Computed values

r2SCAN meta-GGA gives double perovskite O6Sr2TeZn in I4/m a weighted surface energy γ̄ (Wulff shape) of 1.12 J m⁻², an area fraction of the dominant facet family in the Wulff shape of 59 %, a flatness of the minimum-surface-energy crystal shape of 1, a particle elongation (Gibbs–Wulff construction) of 1, a sphericity Ψ of the equilibrium particle shape of 0.94 and a formation energy of a 5 nm nanoparticle of -2.118 eV per atom.